Relaxed structures from a DFT study of gaseous Pd(NH2)(hfac); name: amido(hexafluoroacetylacetonato)palladium

They can include metastable forms and fragments. An ion may have rearranged or come apart. Learned potentials proposed many of the starting structures.

The neutral form of Pd(NH2)(hfac) (5 C, 6 F, 3 H, 1 N, 2 O and 1 Pd atoms, singlet), relaxed in ωB97X-D3(BJ):
18
pbc="F F F"
Pd -1.407 1.103 -1.375
N -2.095 2.846 -1.623
H -1.393 3.559 -1.817
H -2.63 3.211 -0.837
F -1.025 -3.587 -0.812
C 0.138 -2.924 -0.885
F 0.986 -3.477 -0.003
F 0.647 -3.099 -2.113
C -0.094 -1.416 -0.622
O -0.89 -0.894 -1.436
C 0.582 -0.81 0.452
C 0.453 0.541 0.773
C 1.25 1.095 1.977
F 2.095 2.052 1.565
F 1.97 0.149 2.6
F 0.411 1.632 2.874
O -0.236 1.444 0.219
H 1.239 -1.424 1.063

The cation of Pd(NH2)(hfac) (5 C, 6 F, 3 H, 1 N, 2 O and 1 Pd atoms, charge +1, doublet), relaxed in ωB97X-D3(BJ):
18
pbc="F F F"
Pd -0.514 1.569 -1.414
N -1.611 3.127 -1.086
H -2.022 3.292 -0.165
H -1.853 3.859 -1.756
F -0.395 0.998 3.119
C -0.76 -0.101 2.457
F -0.193 -1.162 3.025
F -2.087 -0.229 2.513
C -0.335 0.035 0.969
O -0.83 1.093 0.448
C 0.474 -0.933 0.386
C 0.877 -0.874 -0.953
C 1.771 -1.993 -1.548
F 1.122 -2.57 -2.56
F 2.061 -2.914 -0.631
F 2.902 -1.451 -2
O 0.59 0.028 -1.798
H 0.803 -1.773 0.995

The anion of Pd(NH2)(hfac) (5 C, 6 F, 3 H, 1 N, 2 O and 1 Pd atoms, charge -1, doublet), relaxed in ωB97X-D3(BJ):
18
pbc="F F F"
Pd -1.088 1.622 -1.501
N -2.65 2.818 -1.882
H -2.784 3.559 -1.199
H -3.544 2.334 -1.92
F 2.453 -1.547 -2.411
C 2.595 -0.924 -1.224
F 3.131 -1.827 -0.371
F 3.518 0.046 -1.391
C 1.243 -0.325 -0.749
O 0.773 0.491 -1.562
C 0.749 -0.768 0.49
C -0.47 -0.308 1.045
C -0.883 -0.906 2.422
F -1.031 0.067 3.343
F 0.004 -1.792 2.933
F -2.063 -1.551 2.328
O -1.283 0.508 0.601
H 1.33 -1.498 1.047
